DFT results

Q: What does PBEsol on HSE06 geometries give for the N–Ti complex (N_O–Ti_Hf) in monoclinic HfO2 (P2_1/c) (charge +2, spin 1/2, on the O site with 3 Hf at a mean 2.08 Å, about C1 symmetry, nucleus: O with 3 Hf at 2.04 to 2.12 Å, 2.8 Å from the atom with the most spin)?
A: The ¹⁷O A_iso is -5.12 MHz, the ¹⁷O anisotropic hfi parameter (A∥ − a)/2 is -3.91 MHz, the CQ(¹⁷O) is -0.72 MHz and the net spin within the atom's Voronoi cell is 0.024 electrons.

Q: What does hybrid DFT (HSE06) give for Al on Hf's site next to N on O's site in HfZrO4 (Pc) (polar orthorhombic phase, Hf and Zr in alternate (001) planes, charge +1, spin 1/2, on the O site with 2 Hf and 1 Zr at a mean 2.11 Å, about C1 symmetry, nucleus: O with 1 Al at 1.92 Å and 2 Zr at 2.05 to 2.14 Å, 2.66 Å from the atom with the most spin)?
A: The ¹⁷O A_iso is -5.53 MHz, the ¹⁷O anisotropic hfi parameter (A∥ − a)/2 is -3.23 MHz, the CQ(¹⁷O) is 1.73 MHz, the ηQ is 0.69, the net spin within the atom's Voronoi cell is 0.018 electrons and the PAW-sphere s spin population of the atom is 0.001 electrons.

Q: What does r2SCAN on HSE06 geometries give for the Al–Ga complex (Al_Si–Ga_Si) in alpha-quartz SiO2 (charge -1, spin 1/2, about C1 symmetry, nucleus: O with 1 Al at 1.82 Å and 1 Ga at 1.90 Å, with the most spin) (remark: in a test radical the isotropic part was over 25% off the all-electron value)?
A: The ¹⁷O A_iso is -98.4 MHz and the ¹⁷O anisotropic hfi parameter (A∥ − a)/2 is -127 MHz.

Task: estimate the PBEsol on HSE06 geometries result for W on Zr's site in monoclinic ZrO2 (P21/c) (charge -1, spin 3/2, about C1 symmetry, nucleus: O with 3 Zr at 2.13 to 2.28 Å and 1 W at 2.20 Å, 2.2 Å from the atom with the most spin).
Answer: ¹⁷O A_iso -2.28 MHz, ¹⁷O anisotropic hfi parameter (A∥ − a)/2 1.51 MHz, CQ(¹⁷O) -1.29 MHz and net spin within the atom's Voronoi cell 0.083 electrons

Task: estimate the hybrid DFT (HSE06) result for the Cl–Y complex (Cl_O–Y_Al) in sapphire (Al2O3) (charge 0, spin 1/2, about C1 symmetry, nucleus: O with 4 Al at 1.86 to 1.99 Å, 3.13 Å from the atom with the most spin) (remark: this charge is never the stable one).
Answer: ¹⁷O A_iso -49.0 MHz, ¹⁷O anisotropic hfi parameter (A∥ − a)/2 -2.24 MHz, CQ(¹⁷O) 2.14 MHz, ηQ 0.40, net spin within the atom's Voronoi cell 0.042 electrons and PAW-sphere s spin population of the atom 0.005 electrons

Q: What does DD-PBE0 on HSE06 geometries give for vanadium replacing Ga in β-Ga2O3 (charge 0, spin 1, on the Ga site with 6 O at a mean 2.00 Å, about Cs symmetry, nucleus: O with 2 Ga at 1.83 to 1.94 Å and 1 V at 1.98 Å, 1.98 Å from the atom with the most spin, mean of 2 alike)?
A: The ¹⁷O A_iso is 2.42 MHz, the ¹⁷O anisotropic hfi parameter (A∥ − a)/2 is 1.06 MHz, the CQ(¹⁷O) is 4.22 MHz and the net spin within the atom's Voronoi cell is 0.025 electrons.